Computed values

[PET-MAD-S 1.6+D3(BJ) (machine-learned potential)] MgCd6Te7 (space group R3m): V/N = 34.3 A^3/atom
[DFT-PBEsol] Fe5 Ta3 (space group No. 155): V/N = 13.1 A^3/atom
[DFT-PBEsol] Co3 N1 Rh1 (space group No. 221): formation energy = 0.01 eV atom⁻¹
[DFT-PBEsol] VHfS4 (space group I-4), spins alternating (001) planes: cell parameter a = 5.362 Å, unit-cell edge length c = 10.04 Å, density = 4.114 g/cm^3, mean nearest-neighbor separation = 2.226 Å
[DFT-PBEsol] Co2 Sc3 Zn1 (space group No. 123) (remark: not the ground state; doubtful): lowest q = 0 optical phonon frequency ν_opt (minus sign if imaginary) = 90.72 cm-1
[PET-OMAD-S (machine-learned potential)] GeSi4C2 (space group R3m): c44 = 72.38 GPa, isotropic Poisson ratio (VRH) = 0.255, Vickers hardness (empirical model) = 10.69 GPa, longitudinal sound speed in the polycrystalline material = 7.872 km s⁻¹, transverse sound velocity vt of the polycrystalline aggregate = 4.514 km s⁻¹, elastic Debye temperature θD = 615.5 K
[N12] Ni10SnSiSe4 (space group Cmmm): density of states within about 0.4 eV of the Fermi energy = 0.597 states/eV per atom
[MN12-L] Ag1 Ti2 (space group No. 139): density of states within about 0.2 eV of the Fermi energy = 0.594 states/eV per atom, mean carrier speed at the Fermi energy = 3.684 10⁵ m/s
[rMS-RPBEl] N1 Ti1 Zr2 (space group No. 71): density of states within about 0.2 eV of the Fermi energy = 0.706 states/eV per atom, mean carrier speed at the Fermi energy = 3.026 10⁵ m/s
[hybrid DFT (HSE06)] L12 FePd3 (space group Pm-3m), -0.8% uniaxial strain along [110]: theoretical energy band gap = 0.00 eV [experiment: unstrained FePd3 (Pm-3m): band gap 0 eV (a metal, no gap)]
[r2SCAN+SOC] Cu4 Ni1 Pt2 Rh1 (space group No. 139): density of states within about 0.2 eV of the Fermi energy = 1.232 states/eV per atom
[DFT-PBEsol] Ca1 F6 In1 Na1 (space group No. 143): formation energy = -3.05 eV atom⁻¹
[PET-OMat-S+D3(BJ) (machine-learned potential)] Ba2 S3 Zn1 (space group No. 62), (001)-plane biaxial strain: +1.6%, cell clamped out of plane: E_strain = 4.288 meV per atom, mean biaxial stress (tension positive) = 1.560 GPa
[hybrid DFT (HSE06)] Ni1 Se4 Y5 (space group No. 87): density of states within about 0.2 eV of the Fermi energy = 0.537 states/eV per atom, c11 = -774.8 GPa, c12 = 960.8 GPa, c13 = 27.46 GPa, c33 = 178.2 GPa, c44 = 33.61 GPa
[DFT-PBEsol] Ag3 Br7 Hf1 (space group No. 8): formation energy = -0.88 eV atom⁻¹
[rev-vdW-DF2] Ag1 Au2 In1 (space group No. 36): density of states within about 0.2 eV of the Fermi energy = 0.294 states/eV per atom
[hybrid DFT (HSE06)] Cd1 Hg1 Mg1 S4 Zn1 (space group No. 82): cell parameter a = 5.732 Å, unit-cell edge length c = 11.38 Å, density = 4.715 g/cm^3, mean nearest-neighbor separation = 2.418 Å
[DFT-PBEsol] Ir8Co (space group I4/mmm): density of states within about 0.2 eV of the Fermi energy = 0.989 states/eV per atom, G_VRH = 230.0 GPa, Hill-averaged Young's modulus = 573.0 GPa, c11 = 707.5 GPa, c12 = 168.1 GPa, c13 = 251.3 GPa
[SOGGA] C4 Co1 Fe1 Mn2 (space group No. 82), -1.2% [001] uniaxial strain: density of states within about 0.2 eV of the Fermi energy = 0.435 states/eV per atom, spin polarisation near the Fermi level = -89.04 %, largest atomic spin magnetic moment = 0.712 μB
[SevenNet-0+D3(BJ) (machine-learned potential)] C₁₀H₈ClNO₂S (space group No. 2): lowest q = 0 optical phonon frequency ν_opt (minus sign if imaginary) = 17.66 cm-1
[MACE-MPA-0 (machine-learned potential)] Cs1 Sb1 Sr1 (space group No. 194): K0 = 25 GPa
[SevenNet-l3i5 (machine-learned potential)] Ba1 Hg4 Sr2 (space group No. 71): V/N = 35.0 A^3/atom
[DFT (r2SCAN)] Al1 Cu2 Ga5 La2 (space group No. 38), +1.2% [001] uniaxial strain: V/N = 19.2 A^3/atom
[DFT (r2SCAN)] Al2 Cu1 Ir1 (space group No. 67), under 6 GPa pressure: V/N = 12.9 A^3/atom